First-principles data

Compound; Space group; System; Theory; Remark; Result
BiScAl₂O₆; #146; -; SevenNet-0 (machine-learned potential); -; volume 10.7 Å³/atom
Fe2PtPd; P4/mmm; spins alternating (001) planes; PW91; doubtful: it includes the strain energy of another functional's geometry; energy relative to the ferromagnetic start 36.82 meV per Fe atom